Computed values

Compound & Space group & System & Method & Remark & Result \\
\hline
Ni12Sn3Te2 & Cmmm & - & DFT (r2SCAN) & - & formation energy -0.13 eV/atom \\
ThCr2Si2-type BaRu2As2 & - & (0 0 1) slab & DFT (PBE) & - & work function 1.39 eV \\
ErClF2 & P42/mnm & - & DFT (r2SCAN) & 4f moments left out & magnetic moment 0.00 μB/atom \\
La3Al & Pm-3m & - & DFT (PBE) & - & volume 30.9 Å³/atom \\
Fe2PdAs2Se4 & P21/c & - & r²SCAN+rVV10 & - & volume 17.1 Å³/atom \\
InOCl & Pmmn & - & vdW-DF-cx & - & volume 20.1 Å³/atom \\
Ga-doped Si (10^19.8 cm⁻³) grown at 1100 °C & - & - & VASP (PBEsol with hybrid band edges) & - & log10 of the holes per cm³ 19.80; acceptor level 0.0431 eV; log10 of the compensating charge per cm³ 15.61; supersaturation -0.0434 eV \\
MoTe2 & P21/m & - & r²SCAN+rVV10 & - & exfoliation energy 21.0 meV/Å² \\